- amorphous Ga-Zn-O with Ga:Zn = 1:5, O atom (bonded to 1 Ga and 2 Zn; 3.68 Å from the defect) at an O vacancy with one H 2.5 Å away (charge -1; as H on metal; the missing O was bonded to 1 Ga and 3 Zn; the metals nearest to the vacant site are Ga at 1.6 Å, Zn at 1.6 Å, Zn at 1.7 Å, Zn at 2.5 Å and Ga at 3.2 Å): HSE06 on r²SCAN geometries (remark: such values missed their lab check; a learned potential made the glass; metals trap two of the electrons, and in HSE06 such forms are almost never as stable as charge +1) C_Q(¹⁷O) 5.36 MHz
- reaction [Mo(H2O)6]³⁺ + HPO4²⁻ ⇌ [Mo(HPO4)(H2O)5]⁺ + H2O in aqueous solution, ligand, in any protonation state: phosphate: r²SCAN-D4/SMD//B3LYP-D4 with 12 explicit outer waters (remark: the same calculation in ωB97M-V/SMD missed its lab check; the method's mean absolute error on like measurements is 2.9 log units) base-10 logarithm of the binding constant K at 25 °C 6.5
- amorphous In-Ga-O with In:Ga = 1:5, O atom (bonded to 1 In and 2 Ga; 2.15 Å from the defect) at an O vacancy (charge 0; the missing O was bonded to 1 In and 2 Ga; nearest metals Ga at 1.3 Å, Ga at 1.4 Å, In at 2.6 Å, Ga at 3.3 Å and In at 3.7 Å): DFT (r2SCAN) (remark: not checked against measurements; a learned potential made the glass; with the core hole its sign may differ) initial-state O 1s core-level shift (CLS) from the mean O binding energy in the defect-free film 0.03 eV, initial-state O 1s core-level binding energy shift relative to the same atom in the defect-free structure 0.25 eV
- one-layer-thick 2D MoS2, one impact of a neutral 25 eV Kr atom, incident along the normal, on a line that passes 1.44 Å from S at the top and 1.89 Å from S at the top, slab at 0 K, at the moment of the greatest force on the projectile: r²SCAN+rVV10 on r²SCAN geometries (remark: not checked against measurements; one trajectory, not a mean) potential energy V (zero for the slab at rest with the projectile far away) 9.67 eV